Simulation summary

crystal & symmetry & case & measured & method & remark & result \\
\hline
HfZrN2 & Pmmn & -1% biaxial strain in the (001) plane & - & PBE & - & density of states within about 0.2 eV of the Fermi level 0.257 states/eV per atom; energy relative to the unstrained cell 4.446 meV/atom; mean in-plane stress, positive in tension -5.861 GPa \\
Co3 Fe1 Ni3 Pt1 & P4mm & +1% uniaxial strain parallel to [001] & - & BLYP & - & magnetic moment 1.3 μB/atom \\
Cd1 S6 Zn5 & P3m1 & P = 1.5 GPa & - & PBEsol & - & hole mass (harmonic mean over directions) 0.546 m_e \\
cinnabar-type cadmium telluride & P3$_1$21 & +3% (10$\bar{1}$0) biaxial strain & unstrained CdTe (cubic, F-43m): band gap = 1.45 eV & B3LYP & doubtful: the step to a band edge, which was taken from another method's bands, may not hold here & computed smallest direct gap 1.059 eV \\